First-principles data

Compound; Case; Theory; Remark; Energy relative to the polar Pca21 film [meV per formula unit]
aluminum-doped ZrO2, monoclinic P21/c polymorph, 6.25% cation-site substitution, 1.56% of O sites vacant as compensation; on a (001) polar-phase template at +1% epitaxial strain, in its own energetically favored orientation, one Zr30Al2O63 quasirandom configuration; PBEsol; not checked against measurements; -44.6
polar Pca2₁ Hf0.5Zr0.5O2 containing Ga on 6.25% of cation sites together with compensating O-site vacancies on 1.56% of O sites; on a (111) polar-phase template at -1% epitaxial strain, in its own energetically favored orientation, one Hf15Zr15Ga2O63 quasirandom configuration; r2SCAN+rVV10; not checked against measurements; 0.0
polar o-phase of HfO2 (Pca2₁); coherent with the (001) plane of the polar phase at -3% biaxial strain, in its own most stable orientation; HSE06 on r2SCAN+rVV10 geometries; not checked against measurements; -77.4
antipolar orthorhombic (Pbca) ZrO2 with Sr on 3.12% of the cation sites and compensating vacancies on 1.56% of the O sites; clamped to the polar phase's (111) plane at -2% biaxial strain, in its own lowest orientation, one quasi-random Zr31SrO63 cell; HSE06 on r2SCAN+rVV10 geometries; not checked against measurements; -16.5
t-phase Hf0.5Zr0.5O2 (space group P42/nmc) with 6.25 cation% Ge; on a (001) polar-phase template at +1% epitaxial strain, in its own energetically favored orientation, one Hf15Zr15Ge2O64 quasirandom configuration; PBEsol; "the same calculation in r2SCAN+rVV10 missed its lab check; the tetragonal cell is distorted, and is tetragonal only on average"; 1.6
non-polar Pbcn phase of Hf0.5Zr0.5O2 with 6.25% of the cations replaced by Ti; on a (111) polar-phase template at +3% epitaxial strain, in its own energetically favored orientation, one Hf15Zr15Ti2O64 quasirandom configuration; HSE06 on r2SCAN+rVV10 geometries; not checked against measurements; -14.8
antipolar orthorhombic (Pbca) ZrO2 doped with 6.25 cat.% Ge; on a (111) polar-phase template at -1% epitaxial strain, in its own energetically favored orientation, one Zr30Ge2O64 quasirandom configuration; r2SCAN+rVV10; not checked against measurements; 5.0
polar Pca2₁ ZrO2 containing Ca on 3.12% of cation sites together with compensating O-site vacancies on 1.56% of O sites; on a (111) polar-phase template at -3% epitaxial strain, in its own energetically favored orientation, one Zr31CaO63 quasirandom configuration; PBEsol; not checked against measurements; -0.5
polar Pca2₁ HfO2 containing Ba on 3.12% of cation sites together with compensating O-site vacancies on 1.56% of O sites; on a (111) polar-phase template at +1% epitaxial strain, in its own energetically favored orientation, one Hf31BaO63 quasirandom configuration; PBEsol; not checked against measurements; 0.0
antipolar o-ZrO2 (Pbca) with 6.25% of cation sites occupied by Y and 6.25% by Ta; on a (001) polar-phase template at +2% epitaxial strain, in its own energetically favored orientation, one Zr28Y2Ta2O64 quasirandom configuration; PBEsol; not checked against measurements; -16.0
non-polar orthorhombic (Pbcn) HfO2 with Ce on 6.25% of the cation sites; clamped to the polar phase's (111) plane at +1% biaxial strain, in its own lowest orientation, one quasi-random Hf30Ce2O64 cell; PBEsol; not checked against measurements; 60.0
Mg-doped antipolar orthorhombic Pbca ZrO2 with 3.12% Mg on the cation sites and 1.56% charge-compensating O vacancies on the O sites; on a (111) polar-phase template at +3% epitaxial strain, in its own energetically favored orientation, one Zr31MgO63 quasirandom configuration; r2SCAN+rVV10; "not checked against measurements; the polar phase is strongly distorted"; 12.2
Y-doped antipolar orthorhombic Pbca ZrO2 with 6.25% Y on the cation sites and 1.56% charge-compensating O vacancies on the O sites; on a (111) polar-phase template at +1% epitaxial strain, in its own energetically favored orientation, one Zr30Y2O63 quasirandom configuration; r2SCAN+rVV10; not checked against measurements; -6.8
Ca-doped antipolar orthorhombic Pbca HfO2 with 3.12% Ca on the cation sites and 1.56% charge-compensating O vacancies on the O sites; on a (111) polar-phase template at -3% epitaxial strain, in its own energetically favored orientation, one Hf31CaO63 quasirandom configuration; HSE06 on r2SCAN+rVV10 geometries; not checked against measurements; -24.1
monoclinic P21/c ZrO2; coherent with the (001) plane of the polar phase at -2% biaxial strain, in its own most stable orientation; r2SCAN+rVV10; not checked against measurements; -26.5
Ca-doped antipolar orthorhombic Pbca Hf0.5Zr0.5O2 with 3.12% Ca on the cation sites and 1.56% charge-compensating O vacancies on the O sites; on a (001) polar-phase template at +2% epitaxial strain, in its own energetically favored orientation, one Zr16Hf15CaO63 quasirandom configuration; r2SCAN; not checked against measurements; -21.3
antipolar orthorhombic (Pbca) Hf0.5Zr0.5O2 with Y on 6.25% of the cation sites and compensating vacancies on 1.56% of the O sites; clamped to the polar phase's (111) plane at -2% biaxial strain, in its own lowest orientation, one quasi-random Hf15Zr15Y2O63 cell; PBEsol; not checked against measurements; -10.2
cerium-doped ZrO2 in the polar Pca2_1 phase, Ce on 6.25% of cation sites; on a (111) polar-phase template at +3% epitaxial strain, in its own energetically favored orientation, one Zr30Ce2O64 quasirandom configuration; PBEsol; not checked against measurements; 0.0
cerium-doped Hf0.5Zr0.5O2 in the polar Pca2_1 phase, Ce on 6.25% of cation sites; on a (111) polar-phase template at -1% epitaxial strain, in its own energetically favored orientation, one Hf15Zr15Ce2O64 quasirandom configuration; LDA; not checked against measurements; 0.0
tetragonal (P42/nmc) HfO2 with Ti on 6.25% of the cation sites; clamped to the polar phase's (111) plane at -3% biaxial strain, in its own lowest orientation, one quasi-random Hf30Ti2O64 cell; HSE06 on r2SCAN+rVV10 geometries; "the same calculation in r2SCAN+rVV10 missed its lab check; the tetragonal cell is distorted, and is tetragonal only on average"; -53.2
titanium-doped ZrO2, monoclinic P21/c polymorph, 6.25% cation-site doping; on a (111) polar-phase template at +2% epitaxial strain, in its own energetically favored orientation, one Zr30Ti2O64 quasirandom configuration; r2SCAN; not checked against measurements; -12.3
tetragonal (P42/nmc) phase of ZrO2 doped with Gd on 6.25% of cation sites, with 1.56% of the O sites vacant for charge compensation; on a (111) polar-phase template at +2% epitaxial strain, in its own energetically favored orientation, one Zr30Gd2O63 quasirandom configuration; PBEsol; "the same calculation in r2SCAN+rVV10 missed its lab check; the tetragonal cell is distorted, and is tetragonal only on average"; -7.6
polar Pca2₁ HfO2 containing Mg on 3.12% of cation sites together with compensating O-site vacancies on 1.56% of O sites; on a (111) polar-phase template at +3% epitaxial strain, in its own energetically favored orientation, one Hf31MgO63 quasirandom configuration; HSE06 on r2SCAN+rVV10 geometries; not checked against measurements; 0.0
polar orthorhombic (Pca21) Hf0.5Zr0.5O2 with Sc on 6.25% of the cation sites and compensating vacancies on 1.56% of the O sites; clamped to the polar phase's (001) plane at -3% biaxial strain, in its own lowest orientation, one quasi-random Hf15Zr15Sc2O63 cell; LDA; not checked against measurements; -63.0
La-doped antipolar orthorhombic Pbca Hf0.5Zr0.5O2 with 6.25% La on the cation sites and 1.56% charge-compensating O vacancies on the O sites; on a (001) polar-phase template at 0% epitaxial strain, in its own energetically favored orientation, one Hf15Zr15La2O63 quasirandom configuration; r2SCAN; not checked against measurements; -4.7
polar o-phase of Hf0.5Zr0.5O2 (Pca2₁); on a (111) polar-phase template at 0% epitaxial strain, in its own energetically favored orientation, one Hf16Zr16O64 quasirandom configuration; r2SCAN; not checked against measurements; 0.0
Sc-doped antipolar orthorhombic Pbca ZrO2 with 6.25% Sc on the cation sites and 1.56% charge-compensating O vacancies on the O sites; on a (001) polar-phase template at 0% epitaxial strain, in its own energetically favored orientation, one Zr30Sc2O63 quasirandom configuration; PBEsol; not checked against measurements; -6.8
strontium-doped HfO2, monoclinic P21/c polymorph, 3.12% cation-site substitution, 1.56% of O sites vacant as compensation; on a (001) polar-phase template at +1% epitaxial strain, in its own energetically favored orientation, one Hf31SrO63 quasirandom configuration; HSE06 on r2SCAN+rVV10 geometries; not checked against measurements; -48.6
tetragonal (P42/nmc) phase of Hf0.5Zr0.5O2 doped with Gd on 6.25% of cation sites, with 1.56% of the O sites vacant for charge compensation; on a (111) polar-phase template at +3% epitaxial strain, in its own energetically favored orientation, one Hf15Zr15Gd2O63 quasirandom configuration; HSE06 on r2SCAN+rVV10 geometries; "the same calculation in r2SCAN+rVV10 missed its lab check; the tetragonal cell is distorted, and is tetragonal only on average"; -1.2
t-phase HfO2 (space group P42/nmc) with 6.25 cation% Si; on a (001) polar-phase template at +1% epitaxial strain, in its own energetically favored orientation, one Hf30Si2O64 quasirandom configuration; HSE06 on r2SCAN+rVV10 geometries; "the same calculation in r2SCAN+rVV10 missed its lab check; the polar phase is strongly distorted; the tetragonal cell is distorted, and is tetragonal only on average"; -19.6
Al-doped antipolar orthorhombic Pbca Hf0.5Zr0.5O2 with 6.25% Al on the cation sites and 1.56% charge-compensating O vacancies on the O sites; on a (111) polar-phase template at 0% epitaxial strain, in its own energetically favored orientation, one Hf15Zr15Al2O63 quasirandom configuration; r2SCAN+rVV10; not checked against measurements; -1.5
tetragonal (P42/nmc) phase of HfO2 doped with Al on 6.25% of cation sites, with 1.56% of the O sites vacant for charge compensation; on a (001) polar-phase template at 0% epitaxial strain, in its own energetically favored orientation, one Hf30Al2O63 quasirandom configuration; PBEsol; "the same calculation in r2SCAN+rVV10 missed its lab check; the tetragonal cell is distorted, and is tetragonal only on average"; 25.7